gamma-MgH2, -1% biaxial strain in the (001) plane by vdW-DF-cx -> electron effective mass m* 0.52 m₀
Al by MS2 -> DOS within ~0.2 eV of E_F 0.379 states/eV per atom, Fermi velocity averaged over the Fermi surface 15.10 10⁵ m/s
PbSi4C3Ge2 (space group P3m1) by vdW-DF-cx (remark: doubtful: it includes the strain energy of another functional's geometry) -> heat of formation 0.1 eV atom⁻¹
Pb3Ge2Si (space group P3m1), at 1 GPa by DFT-PBE -> DOS within ~0.2 eV of E_F 0.147 states/eV per atom
1T-HfSe2 (space group P-3m1), +1.5% biaxial strain in the (0001) plane by optB88-vdW -> lowest optical phonon frequency at Γ (imaginary shown as negative) 89.19 cm⁻¹
TiGeSiN4 (space group Cm) by DFT-PBEsol -> average volume per atom 10 Å^3/atom
In6GaTe6Se (space group R3m), +2% biaxial strain in the (0001) plane by DFT-PBEsol -> out-of-plane strain normal to (0001) -2.443 %
Ti4Co7Ge6 (space group Im-3m), on the lattice of Zr4Co7Ge6 by DFT-PBE -> DOS within ~0.4 eV of E_F 0.788 states/eV per atom